crystal; case; method; remark; E(+1/0) − EV, with EV of SnO [eV]
oxygen vacancy (V_O) close to the interface of SnO(001) with amorphous Al2O3; 4.9 Å from interface 2 in a-Al2O3, coordinated by 3 Al; HISS; "one site in one model; one charge is only metastable; the same calculation in HSE06 missed its lab check"; -0.12